With HSE, we obtain for TlCuAlF6 [C2] a maximum absolute local magnetic moment on Cu (atomic-sphere integration) of 0.83 μ_B. With r²SCAN, we obtain for Sc₆FeCo [I4/mmm, No. 139] a reflection dip wavelength λ_dip of 600 nm and a dip reflectivity R_dip of 43 %. With r²SCAN, we obtain for Pt₂Zn [I4/mmm, No. 139] an interband part of Im ε(ω) at a photon energy of 3 eV of 11 and an interband part of Im ε(ω) at a photon energy of 5 eV of 6.1. Calculations on Rb₂SrBr₄ [Pbam, No. 55] with r2SCAN+rVV10 shifted to the HSE06 gap yield an index of refraction along a at a wavelength of 589 nm of 1.68, a refractive index n along [010] at λ = 589 nm of 1.67 and a refractive index at 589 nm for light polarized along c of 1.68. With r²SCAN, we obtain for V₄Ru₅In [P4/mmm, No. 123] a mean Bader atomic volume of vanadium of 9.2 Å3, a mean Bader atomic volume of ruthenium of 17.5 Å3 and a mean Bader atomic volume of indium of 16.2 Å3. Calculations on Sr2Pd2Ge [Fdd2] with r²SCAN yield a real part of the dielectric function at 633 nm of -4.7 and an imaginary relative permittivity (2nk) at 633 nm of 15. Calculations on ilmenite-type zinc metasilicate with r²SCAN yield an ab-plane effective electron mass of 0.40 m0 and an electron effective mass along c of 0.32 m0. Calculations on C₈H₅Br₃FNO [P1̄, No. 2] with r2SCAN+rVV10 yield an electron m* at 3° relative to the a axis of 2.5 m0, a conduction-band effective mass at 16° from [011̄] of 6.0 m0 and a conduction-band effective mass at 12° from [011] of 26 m0. Calculations on Zr6RuPt [I4/mmm] with r²SCAN yield a bulk modulus K of 122 GPa. With r2SCAN+rVV10, we obtain for C₄H₄ILiO₅ [P2₁/c, No. 14] a 5p orbital population per I atom (occupied states) of 4.9 and a VBM-referenced center of mass of the occupied I 5p partial DOS of -1.23 eV. With r²SCAN, we obtain for Y2CuSn [Amm2] an interband part of Im ε(ω) at a photon energy of 0.5 eV of 36, an interband part of Im ε(ω) at a photon energy of 0.75 eV of 29, an interband part of Im ε(ω) at a photon energy of 1 eV of 23, an interband part of Im ε(ω) at a photon energy of 1.25 eV of 23, an interband part of Im ε(ω) at a photon energy of 1.5 eV of 16 and an interband part of Im ε(ω) at a photon energy of 2 eV of 15. With r²SCAN, we obtain for Ba5InSi2 [I4/mcm] a ρλ figure of merit along the worst transport axis of 122 ×10⁻¹⁶ Ω m² and a transport spin polarization of 0.0 %. Calculations on Ba₂Cu₆GaSi [R3̄m, No. 166] with r²SCAN yield a shortest Cu–Si distance of 2.32 Å, a shortest Cu–Ga distance of 2.52 Å and a shortest Ba–Cu distance of 3.26 Å. Calculations on La₂Mo₂Si₂C [C2/m, No. 12] with r²SCAN yield a ρλ figure of merit along the worst transport axis of 77.0 ×10⁻¹⁶ Ω m². With r²SCAN, we obtain for Cs2Mo3O10 [C2/c] a conduction-band effective mass of 8.50 m0. With r²SCAN, we obtain for YHfCu [Cmcm, No. 63] a shear modulus G of 43.7 GPa, an E of 112 GPa, a Poisson ratio of 0.28, a density of 8.57 g/cm³, a bulk modulus of 83.5 GPa and a universal anisotropy index A^U of 0.12. Calculations on NH4CuWSe4 [P1] with r2SCAN+rVV10 yield a 2p orbital population per N atom (occupied states) of 4.2, a VBM-referenced center of mass of the occupied N 2p partial DOS of -9.85 eV, a 1s orbital population per H atom (occupied states) of 0.4, a VBM-referenced center of mass of the occupied H 1s partial DOS of -9.85 eV, a 3d orbital population per Cu atom (occupied states) of 9.6 and a VBM-referenced center of mass of the occupied Cu 3d partial DOS of -2.47 eV. Calculations on La2RhN3 [Immm] with r²SCAN yield a Fermi-level density of states of 0.35 per eV per atom. Calculations on CsScBr4 [C2/c] with r2SCAN+rVV10 yield a 5p orbital population per Cs atom (occupied states) of 6.0, a VBM-referenced center of mass of the occupied Cs 5p partial DOS of -6.90 eV, a 3d orbital population per Sc atom (occupied states) of 1.5, a 4p orbital population per Br atom (occupied states) of 5.5 and a VBM-referenced center of mass of the occupied Br 4p partial DOS of -1.50 eV. Calculations on Li₂MgNpSe₄ [P2/m, No. 10] with HSE yield a calculated electronic band gap of 1.9 eV. With r2SCAN+rVV10, we obtain for La₄PtSe₃ [Cmmm, No. 65] a bulk modulus K of 71 GPa. With r2SCAN+rVV10, we obtain for Tl₂HfSb₂O₆ [C2/m, No. 12] a ΔHf of -1.9 eV atom⁻¹. Calculations on C18H6Ag2N14 [P21/c] with HSE yield a calculated minimum direct band gap of 1.91 eV and a calculated band-gap energy (incl. SOC) of 1.89 eV. With r²SCAN, we obtain for La₆SnBi [P4/mmm, No. 123] a ρλ figure of merit along the worst transport axis of 14.5 ×10⁻¹⁶ Ω m². Calculations on La₈IrAl₂ [C2/m, No. 12] with r²SCAN yield a bulk modulus K of 43 GPa. With r²SCAN, we obtain for Mg2RhAg [P4/mmm] a second-order elastic constant C11 of 175 GPa, a second-order elastic constant C12 of 41.8 GPa, a second-order elastic constant C13 of 77.4 GPa, a second-order elastic constant C33 of 144 GPa, a second-order elastic constant C44 of 66.4 GPa and a second-order elastic constant C66 of 2.7 GPa. Calculations on Fr₂UCl₆ [P3̄m1, No. 164] with r2SCAN+U yield a 6d orbital population per U atom (occupied states) of 2.2, a 5f orbital population per U atom (occupied states) of 2.8, a VBM-referenced center of mass of the occupied U 5f partial DOS of -0.84 eV, a 3p orbital population per Cl atom (occupied states) of 5.4 and a VBM-referenced center of mass of the occupied Cl 3p partial DOS of -2.43 eV. Calculations on K₃LaSb₂O₆ [P3̄m1, No. 164] with r²SCAN yield a 3p orbital population per K atom (occupied states) of 6.0, a VBM-referenced center of mass of the occupied K 3p partial DOS of -12.51 eV, a 5d orbital population per La atom (occupied states) of 1.2, a VBM-referenced center of mass of the occupied La 5d partial DOS of -2.43 eV, a 4f orbital population per La atom (occupied states) of 0.3 and a VBM-referenced center of mass of the occupied La 4f partial DOS of -1.65 eV. With r²SCAN, we obtain for EuNiGe₃ [I4mm, No. 107] a ΔHf of -0.5 eV atom⁻¹. With r²SCAN, we obtain for CaLaAu2 [Amm2] a hyperbolic bandwidth of 0.00 eV and an average interband contribution to Im(ε) in the 800–2500 nm range of 39. Calculations on W₈Ru [I4/mmm, No. 139] with r²SCAN yield a spectral reflectance R(λ) at 450 nm of 56 %, a spectral reflectance R(λ) at 550 nm of 53 %, a spectral reflectance R(λ) at 633 nm of 54 % and a spectral reflectance R(λ) at 650 nm of 55 %. Calculations on Ti12Ga3Sn [Pmmm] with r²SCAN yield an average volume per atom of 17 Å³ per atom.